We ran DFT-HSE06 on SrAu₂GeSn [Imm2, no. 44] and found that its volume is 23 Å³/atom.
We ran DFT-r2SCAN on Rb2HgSiSe4 [I-42m] (on the lattice of K2HgSiSe4) (remark: without LO-TO splitting) and found that its top optical phonon is 402 cm-1.
When ordered Sn₀.₁Si₀.₇Ge₀.₂ [Cm, no. 8] is calculated with DFT-HSE06, the energy of formation is 0.1 eV/atom.
We ran DFT-PBEsol on Pd2In [R3m] (remark: without LO-TO splitting) and found that its top optical phonon is 208 cm-1.
We ran PET-OMat-S+D3(BJ) (machine-learned potential) on silver tin antimonide (AgSnSb) [F4̄3m, no. 216] (+2.25% strain along the [001] axis, no transverse cell relaxation) (remark: without LO-TO splitting) and found that its top optical phonon is 111 cm-1.
When intermetallic TiPtNi₂ [P4/mmm, no. 123] is calculated with DFT-HSE06, the energy of formation is -0.7 eV/atom.
We ran DFT-PBEsol on yttrium niobium germanide (YNbGe) [P4/nmm, no. 129] and found that its volume is 21 Å³/atom.
We ran MS2 on zirconium cadmium carbide (Zr₂CdC) [P6₃/mmc, no. 194] and found that its density of states within about 0.2 eV of the Fermi level is 0.652 states/eV per atom.
We ran DFT-r2SCAN on cadmium magnesium zinc sulfide (Cd₂MgZn₃S₆) [P1, no. 1] and found that its density is 4.035 g/cm³, its mean distance to the nearest neighbour is 2.377 Å, its lattice constant a is 6.844 Å, its lattice constant b is 6.850 Å, its lattice constant c is 6.856 Å and its mean distance from Zn to its 4 nearest neighbours is 2.349 Å.
We ran PET-OMAD-S (machine-learned potential) on B2 ScIr [Pm-3m] and found that its bulk modulus is 164 GPa.
We ran DFT-r2SCAN on GaLi₂BS₄ [I4̄, no. 82] (in the Li₂ScBS₄ lattice) and found that its static permittivity is 8.
When intermetallic NbWRhAl [P4mm, no. 99] is calculated with DFT-r2SCAN, the resistivity times mean free path, ρλ (in the basal plane) is 9.350 10⁻¹⁶ Ω m² and the resistivity times mean free path, ρλ (along c) is 18.27 10⁻¹⁶ Ω m².
When tellurium disulfide [P3̄m1, no. 164] ((0001) in-plane biaxial strain of +1.5%) is calculated with r2SCAN+D3(BJ), the strain normal to the (0001) plane is -1.238 %.
We ran DFT-PBEsol on silver silicide (Ag₅Si) [Amm2, no. 38] and found that its lattice constant a is 4.586 Å, its lattice constant b is 8.555 Å, its lattice constant c is 4.966 Å, its density is 9.673 g/cm³, its mean distance to the nearest neighbour is 2.801 Å and its mean distance from Si to its 12 nearest neighbours is 2.830 Å.
When In₃AlGaBAs₆ [Cm, no. 8] is calculated with GAM, the energy of mixing from GaAl4BAs6 and GaIn4BAs6 in the Cm structure is -10.10 meV/atom.
We ran DFT-PBEsol on intermetallic Hf₂Nb₂PdIn [Pm, no. 6] (remark: doubtful: the cell and its end members may not have kept one structure) and found that its energy of mixing from Nb4PdIn and Hf4PdIn in the Cmmm structure is 50.31 meV/atom.
We ran PBEsol+SOC on intermetallic TiHg [P4/mmm, no. 123] and found that its density of states within about 0.4 eV of the Fermi level is 1.068 states/eV per atom, its largest spin moment on one atom is 0.514 μB and its largest orbital moment on one atom, in size is 0.006 μB.
When WGe [P4/nmm] is calculated with vdW-DF3-opt2, the lowest optical phonon at the zone centre (negative if imaginary) is 139.4 cm⁻¹.
We ran DFT-PBEsol on RbAu3Si [R3m] (+1% biaxial strain in the (11-20) plane) (remark: without LO-TO splitting) and found that its top optical phonon is 303 cm-1.
When intermetallic LuAu₄In [Cmmm, no. 65] is calculated with BLYP, the energy of formation is -0.5 eV/atom.
We ran DFT-r2SCAN on HfPbO4 [I41md] and found that its lattice constant a is 6.917 Å, its lattice constant c is 6.669 Å, its mean distance from Pb to its 6 nearest neighbours is 2.173 Å and its mean distance from Hf to its 6 nearest neighbours is 2.095 Å.
When cesium silver hafnium fluoride (CsAgHfF₆) [P312, no. 149] (+6.75% [11̄00]/[112̄0] shear strain) is calculated with DFT-PBEsol, the calculated band gap is 3.3 eV.
When AlIn₃PAs₃ [Pmm2, no. 25] (at p = 2 GPa) is calculated with DFT-HSE06, the calculated band gap is 1.2 eV.
We ran DFT-PBEsol on K₂Cs₂OIBr [I4mm, no. 107] and found that its elastic constant C33 is 18.39 GPa and its elastic constant C44 is 1.82 GPa.
In experiments on unstrained La2O3 (P-3m1), the refractive index is 1.89 (at 2000 nm). We ran HSE06+BSE on A-type lanthanum sesquioxide (+2.4% biaxial strain in (101̄0), no Poisson relaxation) (remark: doubtful) and found that its binding energy of the lowest direct exciton is 0.522 eV and its refractive index at 589 nm with excitons is 2.201.
We ran MS2 on ruthenium monosilicide [P4/nmm, no. 129] and found that its density of states within about 0.2 eV of the Fermi level is 0.460 states/eV per atom and its mean Fermi velocity is 3.775 10⁵ m/s.
We ran DFT-HSE06 on lutetium orthoniobate [F4̄3m, no. 216] and found that its calculated band gap is 6.1 eV.
When Li₂Na₂SSe [P4mm, no. 99] is calculated with DFT-PBEsol (remark: without LO-TO splitting), the top optical phonon is 426 cm-1.
We ran DFT-HSE06 on rubidium gold copper selenide (Rb₂AuCuSe₂) [C2/m, no. 12] and found that its calculated smallest direct gap is 2.433 eV.
When ZrHf₂SeTe₅ [P3m1, no. 156] (at p = 8 GPa) is calculated with HISS+SOC, the calculated band gap is 0.0 eV.
We ran r2SCAN+rVV10 on intermetallic Sc₃Hf₂ZrRu₆ [Immm, no. 71] and found that its energy of formation is -0.8 eV/atom.
We ran r2SCAN+SOC on Sc₃Cu₃SiSe₈ [P4̄, no. 81] and found that its calculated band gap is 1.4 eV.